First-principles data

hybrid DFT (HSE06) run on PbHgSeTe (P3m1), on the lattice of CdHgSeTe finished: calculated minimum direct band gap = 0.612 eV
HLE16 run on C₂₆H₁₆O₂ (P2/c, #13) finished: calculated minimum direct band gap = 2.756 eV
GW (G0W0 from r2SCAN) run on Be₃Hg₂Se₃Te₂ (Cm, #8), uniaxial strain ∥ [010]: +1% finished: calculated minimum direct band gap = 1.614 eV
hybrid DFT (HSE06) run on AuNaI₆ (P-1, #2) finished: calculated minimum direct band gap = 1.575 eV, Hill-averaged shear modulus GH = 2.62 GPa, Young's modulus E in the Hill approximation = 6.64 GPa, polycrystalline Poisson's ratio ν (Hill average) = 0.267, polycrystalline P-wave velocity = 1.392 km/s, transverse wave speed cT in a polycrystalline solid = 0.785 km/s
HSE06+D3(BJ) run on C₃H₅N₃O₈ (Cmc2₁, #36) finished: calculated minimum direct band gap = 5.628 eV
DFT (r2SCAN) run on SnAu₂SrSe₄ (I222, #23), at a pressure of 8 GPa (remark: doubtful: the gap is so narrow that the bands may be crossed or inverted) finished: calculated minimum direct band gap = 0.318 eV
HISS+SOC run on Sr2Lu2O5 (P4/mmm) finished: calculated minimum direct band gap = 4.575 eV
HISS+SOC run on Hg₄MgSeTe₄ (Imm2, #44) finished: calculated minimum direct band gap = 0.509 eV, hole effective mass (harmonic mean over directions) = 0.098 m₀
hybrid DFT (HSE06) run on SrMg2Sb2O8 (R-3) finished: calculated minimum direct band gap = 3.899 eV, hole effective mass (harmonic mean over directions) = 2.671 m₀
HSE06+D3(BJ) run on C₂N₂S₄ (P2₁/c, #14) finished: calculated minimum direct band gap = 3.974 eV
HSE12s run on Cs₂Te₅ (C2/m, #12), at the lattice parameters of Rb₂Te₅ finished: calculated minimum direct band gap = 1.293 eV
DD-r2SCANH run on PbCa₂Cl₆ (P-31m, #162) finished: calculated minimum direct band gap = 6.441 eV
DFT (PBEsol) run on K2NiF4-type Ca₂GeO₄, +0.75% isotropic strain within the (001) plane finished: calculated minimum direct band gap = 3.704 eV
hybrid DFT (HSE06) run on Na₅PO₄Te (P4/nmm, #129) finished: calculated minimum direct band gap = 3.739 eV
hybrid DFT (HSE06) run on Hg₃CdTe₄ (Pmn2₁, #31), -1.5% isotropic strain within the (001) plane finished: calculated minimum direct band gap = 0.329 eV
DD-RSH-CAM run on Cd₃STe₂ (Imm2, #44), -3% equibiaxial strain in (001), other strain components zero finished: calculated minimum direct band gap = 1.627 eV
hybrid DFT (HSE06) run on GaSe2 (P1), +0.8% uniaxial strain along [100] finished: calculated minimum direct band gap = 1.547 eV, hole effective mass (harmonic mean over directions) = 0.846 m₀
TASK run on CdRb₂Si (Cmcm, #63) finished: calculated minimum direct band gap = 0.840 eV
GW (G0W0 from PBEsol) run on Ga6PAs5 (C2) finished: calculated minimum direct band gap = 1.421 eV
hybrid DFT (HSE06) run on Ga2GeO5 (Pnnm), at 10 GPa finished: calculated minimum direct band gap = 4.768 eV
PBE0-1/3 run on ZrTeSe₄ (C2/m, #12), -3% isotropic strain within the (100) plane finished: calculated minimum direct band gap = 1.986 eV
hybrid DFT (HSE06) run on CdMgRb₂F₆ (Fm-3m, #225), +2% isotropic strain within the (001) plane finished: calculated minimum direct band gap = 7.101 eV, E_strained − E_unstrained = 3.984 meV atom⁻¹, average in-plane normal stress (+ tensile, − compressive) = 2.371 GPa
PBEsol+D3(BJ) run on BiLaKCsTe₄ (P2/m, #10) finished: calculated minimum direct band gap = 1.491 eV
hybrid DFT (HSE06) run on Al₃GaInSb₅ (Cm, #8), -0.8% isotropic strain within the (001) plane finished: calculated minimum direct band gap = 1.399 eV